Computed values

ordered YSi$_{0.5}$Ge$_{0.5}$ in Amm2, orthorhombic; DFT-HSE06; DOS near E$_F$ (about ±0.2 eV): 0.377 states/eV per atom; average Fermi velocity: 6.122 10⁵ m/s
Ca$_2$Co$_2$Mg in Immm, orthorhombic; DFT-PBEsol; DOS near E$_F$ (about ±0.2 eV): 0.750 states/eV per atom; spin polarization around the Fermi energy: -32.32 %; shear modulus (VRH average): 22.20 GPa; modulus of elasticity (Hill average): 58.81 GPa; largest single-site spin moment (m$_{max}$): 0.939 μB; Poisson's ratio (Voigt–Reuss–Hill average): 0.324
ordered FeCu$_2$In$_{0.5}$Ga$_{0.5}$ in P4/mmm, tetragonal, at the lattice parameters of Fe$_2$Rh$_4$InGa; DFT-PBEsol; DOS near E$_F$ (about ±0.2 eV): 0.978 states/eV per atom; spin polarization around the Fermi energy: -70.90 %; largest single-site spin moment (m$_{max}$): 2.791 μB; MAE per atom (> 0 for easy axis): 0.011 meV/atom; MAE density (easy axis if positive): 0.132 MJ/m³; orbital contribution to the magnetic moment of the most magnetic element: 0.107 μB
Mo$_4$PtRh in F$\bar{4}$3m, cubic; SCAN; DOS near E$_F$ (about ±0.2 eV): 0.779 states/eV per atom
AlCoNbRu in F$\bar{4}$3m, cubic; LAK; DOS near E$_F$ (about ±0.2 eV): 0.348 states/eV per atom; average Fermi velocity: 3.809 10⁵ m/s; spin polarization around the Fermi energy: 99.33 %; largest single-site spin moment (m$_{max}$): 1.428 μB
Al$_3$Cu$_3$Ir$_2$ in P3m1, trigonal, (0001)-plane biaxial strain: +0.5%; DFT (LDA); DOS near E$_F$ (about ±0.2 eV): 0.318 states/eV per atom
MoReTe$_4$ in P$\bar{6}$m2, hexagonal; vdW-DF-cx (remark: doubtful: the average over energy may be far from the value at the Fermi level itself, and can even change the other way); DOS near E$_F$ (about ±0.2 eV): 0.662 states/eV per atom
PdAg2Sn4 in C2/m; DFT-r2SCAN; DOS near E$_F$ (about ±0.2 eV): 0.345 states/eV per atom